At the r²SCAN level, an O atom (bonded to 1 In, 1 Ga and 1 Zn; 2.58 Å from the defect) at an O vacancy holding one H (charge -1; as H on metal; the missing O was bonded to 1 In, 1 Ga and 1 Zn; nearest metals In at 1.7 Å, Zn at 1.8 Å, Ga at 2.3 Å, In at 3.7 Å and In at 4.2 Å) in amorphous InGaZnO4 with a low mass density of 4.75 g cm⁻³ (remark: such values missed their lab check; a learned potential made the glass; metals trap two of the electrons, and in HSE06 such forms are almost never as stable as charge +1) shows a NQCC C_Q for ¹⁷O of 5.82 MHz and a η_Q of 0.14. According to HSE, tetragonal (P42/nmc) HfO2 with Y on 6.25% of the cation sites and Ta on 6.25% of the cation sites (stress-free, one quasi-random Hf28Y2Ta2O64 cell) (remark: the same calculation in r2SCAN+rVV10 missed its lab check; the tetragonal cell is distorted, and is tetragonal only on average; functionals disagree widely) has an ε_r^S (static, mean) of 41.8, a lowest eigenvalue of the clamped static dielectric tensor of 20.0, a middle principal static relative permittivity at fixed strain of 48.9 and a highest principal static relative permittivity at constant strain of 56.4. According to LDA, a 4-layer stack of BN in Ab Bc Cb Bc stacking (stacking order: bottom → top, anions: uppercase) (remark: not checked against measurements) has a valence band maximum with respect to the top-surface vacuum level of -5.986 eV and a CBM energy referenced to the top-surface vacuum level of -2.013 eV. At the r²SCAN level, an O atom (bonded to 2 In and 2 Ga; to 1 In and 2 Ga without the defect; 3.56 Å from the defect) at an O vacancy (charge +2; the missing O was bonded to 3 In and 1 Ga; nearest metals In at 2.2 Å, Ga at 2.3 Å, In at 2.5 Å, In at 2.6 Å and Ga at 3.8 Å) in amorphous ternary oxide containing indium and gallium in a mole ratio of 1 to 1 (remark: such values missed their lab check; a learned potential made the glass) shows a NQCC C_Q for ¹⁷O of 2.40 MHz and a η_Q of 0.79. According to r²SCAN+rVV10, polar orthorhombic (Pca21) HfO2 with Gd on 12.5% of the cation sites, Ce on 6.25% of the cation sites and compensating vacancies on 3.12% of the O sites (stress-free, one quasi-random Hf26Gd4Ce2O62 cell) (remark: not checked against measurements; the polar phase is strongly distorted) has a mean high-frequency relative permittivity of 4.79. According to HSE06 ΔSCF on r²SCAN+rVV10 geometries, a C atom (in C9H24HfN3; bonded to 2 H, N and C; one of 3 alike) of the adsorbed product of the step N-H* + Hf(NEtMe)4 → N-Hf(NEtMe)3* + HNEtMe on β-Si3N4 (0001) with surface densities of 6.0 nm⁻² for NH2 and 6.0 nm⁻² for NH (at a coverage of 0.67/nm²) (remark: its lab check passed, but had no case like this; the product may have lower forms) has a C 1s core-level binding energy (CLBE, from the surface's pre-adsorption vacuum level, aligned to one measured peak) of 289.46 eV. At the PBE0-D3(BJ)//ωB97X-D3(BJ) level, the protonolysis channel of the gas-phase TiBr4 + HN(CH3)2 reaction leading to Ti(N(CH3)2)Br3 + HBr (remark: the same calculation in ωB97M-V missed its lab check on activation energies) shows a ΔH‡ (298 K, singlet path, vs. separated reactants) of 28.9 kJ/mol. According to r²SCAN+rVV10, HfO2:In (Pca2₁, 6.25% cation-site substitution, 1.56% of O sites vacant for charge balance) (film orientation (001), 0% biaxial strain, Hf30In2O63 simulation cell, one quasi-random structure) has a ⟨Z*⟩ of In of 3.61 e, a ⟨Z*⟩ of Hf of 5.17 e and a ⟨Z*⟩ of O of -2.58 e.